Simulation summary

| compound | space group | system | functional | remark | result |
|---|---|---|---|---|---|
| Ni4Cd3Si3 | Pm, #6 | (100) biaxial strain, ε = +0.8% | GGA-PBEsol | doubtful | energy relative to the unstrained cell 0.931 meV/atom |
| Y2Sc3N5 | C2/m, #12 | uniaxially strained by -1.6% along [100] | MACE-MPA-0 (machine-learned potential) | - | energy relative to the unstrained cell 3.760 meV/atom; uniaxial stress, positive in tension -5.755 GPa |
| Ti2TaMoAl12 | P4/mmm, #123 | +3% [110]/[001] shear strain | EAM (force field) | doubtful: it relaxed to a cell whose proportions differ from the given one's by over 8% | energy relative to the unstrained cell 1.416 meV/atom; shear stress 0.895 GPa |
| ordered Bi2Se0.5Te2.5 | - | 2D slab, uniaxial strain of +2.4% in the sheet plane, transverse to the shortest primitive vector | GGA-PBEsol | - | energy relative to the unstrained cell 3.011 meV/atom; uniaxial stress, positive in tension 1.276 N/m |
| BaSr2Sn3O9 | P4/mmm, #123 | uniaxially strained by +1.6% along [110] | r²SCAN | - | energy relative to the unstrained cell 2.507 meV/atom; uniaxial stress, positive in tension 3.903 GPa |
| CoCu | P-6m2, #187 | (10-10) biaxial strain, ε = +0.8% | CHGNet 0.3.0 (machine-learned potential) | - | energy relative to the unstrained cell 0.573 meV/atom; mean in-plane stress, positive in tension 1.105 GPa |
| Cd2ZnS2Se | Imm2, #44 | uniaxially strained by +3% along [100] | PET-OMat-S (machine-learned potential) | - | energy relative to the unstrained cell 3.831 meV/atom; uniaxial stress, positive in tension 1.614 GPa |
| SnHgTeSe | - | sheet, +1.5% uniaxial strain in its plane, at right angles to a shortest lattice vector, other dimensions held | GGA-PBE | - | energy relative to the unstrained cell 1.539 meV/atom; uniaxial stress, positive in tension 0.778 N/m |
| CuGaAsBr | I212121, #24 | +1.12% [100]/[010] shear strain | MACE-MPA-0 (machine-learned potential) | - | energy relative to the unstrained cell 0.202 meV/atom; shear stress 0.233 GPa |
| Ge4SSe3 | Pm | -1% biaxial strain in the (001) plane | rev-vdW-DF2 | - | energy relative to the unstrained cell 1.606 meV/atom; mean in-plane stress, positive in tension -1.060 GPa |
| MgI2 | R-3m, #166 | (0001) biaxial strain, ε = -2.4% | SevenNet-l3i5+D3(BJ) (machine-learned potential) | - | energy relative to the unstrained cell 7.400 meV/atom; mean in-plane stress, positive in tension -1.528 GPa |
| ScInGaAlO6 | R3, #146 | (0001) biaxial strain, ε = -1.5% | GGA-PBE | - | energy relative to the unstrained cell 6.620 meV/atom; mean in-plane stress, positive in tension -6.368 GPa |
| InGa2AlSb4 | R3m, #160 | (0001) biaxial strain, ε = +3% | r²SCAN | - | energy relative to the unstrained cell 17.79 meV/atom; mean in-plane stress, positive in tension 2.983 GPa |
| In4Al2As5Sb | Cm, #8 | (100) plane strained biaxially by +2%, remaining dimensions unchanged | PET-OMAD-S (machine-learned potential) | - | energy relative to the unstrained cell 8.514 meV/atom; mean in-plane stress, positive in tension 2.385 GPa |
| Pb2MgS2Se | P-3m1, #164 | (0001) biaxial strain, ε = +3% | rev-vdW-DF2 | - | energy relative to the unstrained cell 12.07 meV/atom; mean in-plane stress, positive in tension 2.461 GPa |
| RuCo3Si8 | R-3m, #166 | uniaxially strained by +1.2% along [1-100] | PET-OMat-S (machine-learned potential) | - | energy relative to the unstrained cell 0.787 meV/atom; uniaxial stress, positive in tension 1.508 GPa |
| GaAlP2 | Cm | -2.25% uniaxial strain along [010] | GGA-PBE | - | energy relative to the unstrained cell 4.503 meV/atom; uniaxial stress, positive in tension -3.021 GPa |
| ordered Hf0.5Zr0.5S2 | - | 2D slab, ε_biax = -1% in plane | PET-MAD-S 1.6 (machine-learned potential) | - | energy relative to the unstrained cell 2.186 meV/atom; mean in-plane stress, positive in tension -0.909 N/m |
| Pb3Se2Te | P-3m1, #164 | (0001) biaxial strain, ε = -1.5% | PW91 | - | energy relative to the unstrained cell 3.060 meV/atom; mean in-plane stress, positive in tension -1.035 GPa |
| K4Sb2O5 | Amm2, #38 | uniaxially strained by -1.2% along [001] | PET-OMat-S (machine-learned potential) | - | energy relative to the unstrained cell 0.283 meV/atom; uniaxial stress, positive in tension -0.358 GPa |
| chalcopyrite AgInSe2 | - | (001) biaxial strain, ε = -2% | PET-OMat-S (machine-learned potential) | - | energy relative to the unstrained cell 2.737 meV/atom; mean in-plane stress, positive in tension -0.759 GPa |
| β-SrSi2 | - | (110) biaxial strain, ε = -3% | PET-OMat-S (machine-learned potential) | - | energy relative to the unstrained cell 18.84 meV/atom; mean in-plane stress, positive in tension -4.570 GPa |
| CdZn2SSe2 | Cm, #8 | uniaxially strained by +0.5% along [100] | Stillinger-Weber (force field) | - | energy relative to the unstrained cell 0.174 meV/atom; uniaxial stress, positive in tension 0.481 GPa |
| ScInN2 | C2/m | +1% biaxial strain in the (001) plane | PET-MAD-S 1.6 (machine-learned potential) | - | energy relative to the unstrained cell 2.975 meV/atom; mean in-plane stress, positive in tension 3.983 GPa |